## PtGeSe (space group Pca21), As on Se's site
HSE06 results
transition level above valence band (0/-1): 0.00 eV
transition level below conduction band (0/-1): 0.85 eV